{"compound": "Ti3Nb2Mo", "space_group": "P21/m", "system": "(101) surface", "method": "DFT-r2SCAN", "surface energy σ [J/m^2]": 2.16}
{"compound": "Ag1 Cu1 Ga2 Se2 Te2", "space_group": "C2, #5", "system": "(001) slab", "method": "r²SCAN+rVV10", "surface energy σ [J/m^2]": 0.59}
{"compound": "Er5 Pd2 Sc2 Te2", "space_group": "Imm2, #44", "system": "(001) slab", "method": "DFT-r2SCAN", "surface energy σ [J/m^2]": 0.97}
{"compound": "Ga1 Nb1 Zr1", "space_group": "P6₃/mmc, #194", "system": "(112̄0) slab", "method": "r²SCAN+rVV10", "surface energy σ [J/m^2]": 2.27}
{"compound": "BaCuO2", "space_group": "Cmcm", "system": "(221) surface", "method": "DFT-r2SCAN", "surface energy σ [J/m^2]": 0.81}
{"compound": "B1 Cu2 Ga1 O4", "space_group": "I4̄, #82", "system": "(114) slab", "method": "DFT-r2SCAN", "surface energy σ [J/m^2]": 0.80}
{"compound": "HfVIr", "space_group": "Cmcm", "system": "(011) surface", "method": "DFT-r2SCAN", "surface energy σ [J/m^2]": 2.70}
{"compound": "Ca2 Pd2 Sb1", "space_group": "C2/c, #15", "system": "(021) slab", "method": "DFT-r2SCAN", "surface energy σ [J/m^2]": 0.90}